{"formula": "Pd3Au2Al", "sg": "Cmmm", "xc": "r2SCAN-L", "density of states within about 0.4 eV of the Fermi level [states/eV per atom]": 0.287}
{"formula": "Au4SrSb", "sg": "F-43m", "xc": "HSE06", "density of states within about 0.4 eV of the Fermi level [states/eV per atom]": 0.282}
{"formula": "In4Ag3Ba", "sg": "P4/mmm", "case": "Al_{In} defect, doped with 12.5% aluminum", "xc": "r2SCAN", "density of states within about 0.4 eV of the Fermi level [states/eV per atom]": 0.449}
{"formula": "Ba3YNb2O9", "sg": "P-3m1", "xc": "SOGGA", "density of states within about 0.4 eV of the Fermi level [states/eV per atom]": 0.222}